DFT results

With LAK on r2SCAN geometries, we obtain for an In atom (bonded to 5 O at 2.12 to 2.31 Å) in underdense amorphous InGaZnO$_4$ of density 4.75 g/cm³ (quenched structure 4, no defects) (remark: such values missed their lab check, which had only other elements; a learned potential made the glass) a quadrupole coupling C_Q of ¹¹⁵In of -170 MHz.
Calculations on an In atom (bonded to 6 O; 3.81 Å from the defect) at an O vacancy (charge 0; the missing O was bonded to 2 In, 1 Ga and 1 Zn; nearest metals Ga at 1.3 Å, In at 2.0 Å, In at 2.4 Å, Zn at 2.5 Å and In at 3.5 Å) in amorphous In-Ga-Zn oxide (In:Ga:Zn = 4:1:1) with LAK on r2SCAN geometries (remark: such values missed their lab check, which had only other elements; a learned potential made the glass) yield a quadrupole coupling C_Q of ¹¹⁵In of 248 MHz.
Calculations on an In atom (bonded to 6 O at 2.10 to 2.38 Å) in amorphous In2O3 (defect-free, quenched sample 4) with HSE06 on r2SCAN geometries (remark: such values missed their lab check, which had only other elements; a learned potential made the glass; the sign means little, as η is near 1) yield a quadrupole coupling C_Q of ¹¹⁵In of -155 MHz.